Calculated properties

## MoTeSe(001) surface (P21/c)
r2SCAN+rVV10 results
surface energy per unit area: 0.17 J/m^2

## GeTa2O6 (Cc), (100) surface
r2SCAN+rVV10 results
surface energy per unit area: 0.55 J/m^2

## Cs3SbO(301) surface (P-4m2)
r2SCAN+rVV10 results
remark: may be polar
surface energy per unit area: 0.33 J/m^2

## Ag2MgHf3Se8 (R-3m), (0001) surface
r2SCAN results
surface energy per unit area: 0.33 J/m^2

## (CO2)(TeF6) (Cmmm), (110)-oriented surface
r2SCAN+rVV10 results
surface energy per unit area: 0.12 J/m^2

## Bi23MoAs8Te23Se(001) surface (P1)
r2SCAN+rVV10 results
surface energy per unit area: 0.30 J/m^2

## Rb2MgZn2Si2H10(111) surface (C2/c)
r2SCAN results
surface energy per unit area: 0.22 J/m^2

## HfZr2Ni2(20-3) surface (C2/m), nonmagnetic calculation
r2SCAN results
surface energy per unit area: 1.85 J/m^2